With r2SCAN+rVV10, we obtain for the (10-14) surface of YPtAs (P63/mmc) a surface energy of 1.33 J/m².